Ti₂V₂Cr intermetallic (space group #69)
functional: hybrid DFT (HSE06)
density of states within about 0.4 eV of the Fermi level: 0.880 states/eV per atom

V₂S₃ (vanadium sulfide) (space group #2), bromine at the sulfur position (site 2 of 3), 1 of 18 replaced
functional: DFT (r2SCAN)
density of states within about 0.4 eV of the Fermi level: 0.450 states/eV per atom
spin polarisation near the Fermi level: 93.19 %
net spin moment of the cell: 25 μB
largest spin moment on one atom: 2.046 μB

ScHfAg (space group Pnma)
functional: rMS-RPBEl
density of states within about 0.4 eV of the Fermi level: 1.026 states/eV per atom

FeRhCoGa intermetallic (space group #216)
functional: DFT (PBEsol)
remark: doubtful: the average over energy may be far from the value at the Fermi level itself, and can even change the other way
density of states within about 0.4 eV of the Fermi level: 0.794 states/eV per atom
spin polarisation near the Fermi level: -52.19 %

Sc₃Zn₂Ga intermetallic (space group #164)
functional: hybrid DFT (HSE06)
density of states within about 0.4 eV of the Fermi level: 0.491 states/eV per atom

Ag₂In intermetallic (space group #187), tin at the indium position (site 1 of 3), 1 of 16 replaced
functional: r2SCAN+SOC
remark: doubtful
density of states within about 0.4 eV of the Fermi level: 0.252 states/eV per atom

Nb₅AlSn₂ intermetallic (space group #15)
functional: hybrid DFT (HSE06)
remark: doubtful: the cells may differ in a second way, such as a distortion that only some of them made, so their differences needn't come from the stated change
density of states within about 0.4 eV of the Fermi level: 0.455 states/eV per atom

Hf₂TaSe₆ (hafnium tantalum selenide), nanosheet
functional: hybrid DFT (HSE06)
remark: doubtful
density of states within about 0.4 eV of the Fermi level: 0.306 states/eV per atom

Ba₂PtNi intermetallic (space group #160)
functional: DFT (r2SCAN)
density of states within about 0.4 eV of the Fermi level: 0.751 states/eV per atom
spin polarisation near the Fermi level: -6.12 %
largest spin moment on one atom: 0.420 μB

Ir₂PtNiAl₄ intermetallic (space group #99), neutral nickel on the iridium site (8-fold site), periodic cell with 32 atoms
functional: GAM
density of states within about 0.4 eV of the Fermi level: 0.341 states/eV per atom

ordered HfS₀.₇₅SeTe₀.₂₅ (space group #156)
functional: optB88-vdW
density of states within about 0.4 eV of the Fermi level: 0.192 states/eV per atom

TaWMo₂S₈ (tantalum tungsten molybdenum sulfide) (space group #6), neutral tungsten on the molybdenum site (site 2 of 2), periodic cell with 24 atoms
functional: r2SCAN+D3(BJ)-ATM
density of states within about 0.4 eV of the Fermi level: 0.219 states/eV per atom

Hf₂Ti₆C₅ (hafnium titanium carbide) (space group #8)
functional: optB88-vdW
density of states within about 0.4 eV of the Fermi level: 0.513 states/eV per atom

SrAlSi₂ (strontium aluminum silicide) (space group #164), tin at the aluminum position, with 5.56% tin
functional: WC
density of states within about 0.4 eV of the Fermi level: 0.218 states/eV per atom

Ba₂ZnAl₇ intermetallic (space group #115), neutral vacancy on the aluminum sublattice (site 1 of 5), periodic cell with 40 atoms
functional: hybrid DFT (HSE06)
density of states within about 0.4 eV of the Fermi level: 0.277 states/eV per atom

Ti7Cu3Al4 (space group P4mm)
functional: DFT (PBEsol)
density of states within about 0.4 eV of the Fermi level: 0.952 states/eV per atom
shear modulus (Hill average): 65.75 GPa
Young's modulus (Hill average): 168.6 GPa
elastic constant C11: 183.7 GPa
elastic constant C12: 92.13 GPa
elastic constant C13: 105.5 GPa